AM05 gives ZnGaNO in Pca21 (remark: doubtful) an optical reflectivity at a wavelength of 589 nm of 16.01 % and an optical constant k at λ = 589 nm of 0.254.